First-principles data

compound	symmetry	method	tuned percentage of short-range HF exchange [%]	position variance ⟨r²⟩ − ⟨r⟩² of the tuning Wannier function [Å²]
Ag2 Cs2 Te4 Zr1	C222, #21	an optimally tuned hybrid (PBE-based)	30.1	3.54
Ba7 O24 Sr1 Ti8	I4mm, #107	an optimally tuned hybrid (PBE-based)	21.4	1.55
BeCdSi2As4	I-4	an optimally tuned hybrid (PBE-based)	25.9	3.18
zinc-blende ZnSe	F-43m	an optimally tuned hybrid (PBE-based)	33.7	3.15
Pb2GeS4	P21/c	an optimally tuned hybrid (PBE-based)	25.0	2.87
CuCdGaS3	Cm	an optimally tuned hybrid (PBE-based)	26.2	0.79
As2 Ca1 Cd2	P-3m1, #164	an optimally tuned hybrid (PBE-based)	23.4	4.06
Ba3 O6 Sc2	I4/mmm, #139	an optimally tuned hybrid (PBE-based)	24.2	1.53
MgMoN2	P63/mmc	an optimally tuned hybrid (PBE-based)	7.7	3.36
Ga1 O3 Sc1	P63cm, #185	an optimally tuned hybrid (PBE-based)	26.8	1.09
Cu2InAlSe3S	P1	an optimally tuned hybrid (PBE-based)	26.1	4.30
Bi2 Sr1 Te4	R-3m, #166	an optimally tuned hybrid (PBE-based)	28.8	4.76
calcite-type indium(III) borate	R-3c, #167	an optimally tuned hybrid (PBE-based)	29.5	0.96
As2 Mg1 O8 Zn2	P21/c, #14	an optimally tuned hybrid (PBE-based)	31.2	0.91
chalcopyrite copper aluminium disulphide	-	an optimally tuned hybrid (PBE-based)	26.6	2.94
sphalerite (zinc monosulfide)	-	an optimally tuned hybrid (PBE-based)	31.5	2.05
Ba1 S4 Y2	Pnma, #62	an optimally tuned hybrid (PBE-based)	33.3	2.50
As8 B16 N1 P7	I-4, #82	an optimally tuned hybrid (PBE-based)	25.6	2.95
LiGaO2 (lithium metagallate)	Pna21, #33	an optimally tuned hybrid (PBE-based)	30.4	0.94
Ag2 Ga2 S3 Te1	C2, #5	an optimally tuned hybrid (PBE-based)	30.9	3.06
Ba1 O2 Sr1	R-3m, #166	an optimally tuned hybrid (PBE-based)	24.8	1.50
MgSeO4	Cmcm	an optimally tuned hybrid (PBE-based)	31.1	1.59
rutile tin(IV) oxide	-	an optimally tuned hybrid (PBE-based)	25.3	0.88
Ag1 Cd1 In1 S3	C2221, #20	an optimally tuned hybrid (PBE-based)	27.3	2.14